MgPtIn in F-43m
functional: PBEsol
lowest optical phonon frequency at Γ (imaginary shown as negative): 142.1 cm^-1